First-principles data

According to DFT (LDA), niobium replacing zirconium in polar orthorhombic ZrO2 (1 out of 8) has a total spin moment ms of the cell of 1 μB and a largest local magnetic moment (spin contribution) of 0.583 μB.
At the revPBE level, Te4Se5 (P1) (remark: doubtful: it includes the strain energy of another functional's geometry) shows an alloy formation energy referenced to the P3121 phases of tellurium and selenium of -12.27 meV atom⁻¹.
At the DFT (PBE) level, KNaGe7 (P3m1) shows a formation energy of 0.04 eV per atom.
According to DFT (PBEsol), lead replacing gallium in a sheet of GaSe (at an equibiaxial in-plane strain of +2%, 1 of every 18 replaced) has a work function Φ of 4.52 eV.
At the DFT (PBEsol) level, the (001) surface of pyrite-type SnO2 (Pa-3) (10.2 Å film) shows a surface energy of 1.63 J m-2.
According to PET-OMAD-S (machine-learned potential), MgZn3 (P63/mmc) has a Hill-averaged shear modulus GH of 25.15 GPa, an isotropic Young's modulus in the Voigt–Reuss–Hill (VRH) scheme of 67.13 GPa, a C11 of 91.24 GPa, a C12 of 47.23 GPa, a C13 of 55.99 GPa and a C33 of 114.7 GPa.
At the DFT (PBE) level, manganese replacing ruthenium in RuCoAl2 (Fm-3m) (1 out of 8) shows an electronic density of states near the Fermi level (within about 0.4 eV) of 0.437 states/eV per atom, a spin polarization near the Fermi level of -14.50 %, a total spin moment ms of the cell of 3.303 μB and a largest local magnetic moment (spin contribution) of 2.736 μB.
According to hybrid DFT (HSE06), Al3As2Sb (P3m1) has a calculated minimum direct energy gap of 1.506 eV.
According to DFT (r2SCAN), ZrPtGe2(100) surface (Pmn21) (slab thickness = 8.1 Å) has a work function Φ of 4.13 eV.
At the DFT (LDA) level, a 2D form of YBiSSe2 (R3m) (2-layer slab) (remark: doubtful) shows an electron affinity of 4.23 eV.
According to DFT (PBE), ScFeO3 (R32) (remark: not the ground state) has a formation energy of -2.29 eV per atom.
At the PET-OMAD-S (machine-learned potential) level, InGa3AlP2As3 (Cm) shows a bulk modulus K of 67 GPa.